Calculated properties

compound  space group  system  theory  remark  result
WSiO5  Pnma, #62  -  DFT (r2SCAN)  -  electronic permittivity 4.13; lowest optical vibration at Γ -35 cm⁻¹; highest vibration at Γ, with the longitudinal shift 1182 cm⁻¹
HgCs2Ge  Cmcm, #63  -  r2SCAN+rVV10  -  formation energy -0.3 eV/atom
ternary skutterudite Co2Ge3Te3  -  -  Meep, on r2SCAN with the gap of HSE06  -  wire-grid extinction ratio at 365 nm 45.3 dB; wire-grid transmittance at 365 nm 61 %
Cd8ZrTi7O24  R3  -  r2SCANh  -  calculated band gap 4.0 eV
LiNaSb2Se4  R-3m, #166  -  DFT (r2SCAN)  -  density 4.99 g/cm³; cohesive energy 2.94 eV/atom
Li4CoGa2  R-3m  -  DFT (r2SCAN)  -  net magnetic moment 0.0 μB/atom
SnBa3S  R3c, #161  -  DFT (r2SCAN)  -  formation energy -1.4 eV/atom
Sn2AsTe  R-3m, #166  -  DFT (r2SCAN)  -  density 6.63 g/cm³; cohesive energy 3.03 eV/atom; states at Fermi level 0.561 per eV per atom
WFe3O6  P1, #1  u: 10.0, double counting: following, bands: pbesol, kelvin: 600, wavelength: 633  PBEsol+DMFT at 600 K with U = 10 eV and no U on the anions, paramagnetic, at long wavelengths  -  long-wave refractive index by DMFT 2.28
PbAg3Ge2Si2P6  Fmm2, #42  -  r2SCAN with the gap of HSE06, with independent particles  -  film's extinction coefficient k at 365 nm 2.41; film's refractive index n at 365 nm 4.03
La6Mg23Bi  Fm-3m  -  DFT (r2SCAN)  -  density 3.33 g/cm³; energy above competing phases -4 meV/atom; cohesive energy 2.38 eV/atom; states at Fermi level 0.61 per eV per atom
CdPrRbSe3  Cmcm, #63  -  r2SCAN+rVV10  4f moments left out  net magnetic moment 0.0 μB/atom